First-principles data

1. rhombohedral AgAl4 (R-3m, no. 166), +1% strain applied along the [11-20] axis: EAM (force field) lowest optical phonon frequency at Γ (imaginary shown as negative) 54.90 cm-1
2. trigonal HfV2SiC4 (P3m1, no. 156): SevenNet-l3i5 (machine-learned potential) (remark: doubtful: it relaxed to a cell whose proportions differ from the given one's by over 8%) lowest optical phonon frequency at Γ (imaginary shown as negative) 78.42 cm-1
3. rhombohedral PtCoO2 (R-3m, no. 166), under biaxial strain of +2.4% in the (0001) plane, other dimensions fixed: PET-MAD-S 1.6 (machine-learned potential) lowest optical phonon frequency at Γ (imaginary shown as negative) 151.5 cm-1
4. rhombohedral YNiZn4 (R3m, no. 160), with the lattice vectors of YPdZn4: SevenNet-l3i5 (machine-learned potential) lowest optical phonon frequency at Γ (imaginary shown as negative) 45.46 cm-1
5. A15 V3Sn (Pm-3n, no. 223), under biaxial strain of +1% in the (001) plane, other dimensions fixed: HSE06 lowest optical phonon frequency at Γ (imaginary shown as negative) 85.84 cm-1
6. L12 MnNi3 (Pm-3m, no. 221): HISS (remark: doubtful: the run may have ended in a false, metastable or unconverged electronic or spin state) lowest optical phonon frequency at Γ (imaginary shown as negative) 210.5 cm-1
7. trigonal SnSe (P3m1, no. 156), (0001) in-plane biaxial strain of +1.2%: r2SCAN+rVV10 lowest optical phonon frequency at Γ (imaginary shown as negative) 142.8 cm-1
8. orthorhombic CdZn2SeTe2 (Imm2, no. 44): PBEsol lowest optical phonon frequency at Γ (imaginary shown as negative) 46.33 cm-1, κ_l,avg (300 K) 7.136 W/m·K, average κ_L at 300 K (isotopically pure) 7.308 W/m·K
9. trigonal ordered Sn0.25Si0.25Ge0.5 (P3m1, no. 156), +1.5% strain applied along the [1-100] axis: PET-OMat-S (machine-learned potential) lowest optical phonon frequency at Γ (imaginary shown as negative) 32.49 cm-1
10. trigonal ordered In0.5Al0.5N (P3m1, no. 156), -1.6% strain applied along the [1-100] axis: r2SCAN lowest optical phonon frequency at Γ (imaginary shown as negative) 148.3 cm-1, κ_l,avg (300 K) 95.29 W/m·K, phonon thermal conductivity κ_ph in the plane normal to c at 300 K 105.0 W/m·K, c-axis lattice thermal conductivity at 300 K 75.82 W/m·K, average κ_L at 300 K (isotopically pure) 96.34 W/m·K
11. orthorhombic BaPdPt2O6 (Cmmm, no. 65): PBEsol lowest optical phonon frequency at Γ (imaginary shown as negative) 73.25 cm-1
12. orthorhombic InAl4SbAs4 (Imm2, no. 44), (001) in-plane biaxial strain of +1%: r2SCAN lowest optical phonon frequency at Γ (imaginary shown as negative) 55.30 cm-1, mean electronic dielectric constant ε_∞ 9.414, zero-frequency electronic refractive index (directional average) 3.068
13. NbIr3 (Pm-3m), +3% uniaxial strain along [111]: PET-OMAD-S (machine-learned potential) lowest optical phonon frequency at Γ (imaginary shown as negative) 114.3 cm-1
14. monoclinic MoAs2 (C2/m, no. 12), +4.5% strain applied along the [001] axis: r2SCAN lowest optical phonon frequency at Γ (imaginary shown as negative) 129.7 cm-1
15. SiO2 (C2), +0.75% uniaxial strain along [100]: PBEsol lowest optical phonon frequency at Γ (imaginary shown as negative) 50.44 cm-1, mean electronic dielectric constant ε_∞ 2.058, zero-frequency electronic refractive index (directional average) 1.435 [experiment: unstrained SiO2 (phase not stated): electronic permittivity = 2.37; unstrained SiO2 (quartz, P3121): refractive index = 1.544 (optical frequencies)]
16. SnGe2SiO8 (Cmmm): PET-OMAD-S (machine-learned potential) lowest optical phonon frequency at Γ (imaginary shown as negative) 130.1 cm-1, κ_l,avg (300 K) 21.65 W/m·K, average κ_L at 300 K (isotopically pure) 22.45 W/m·K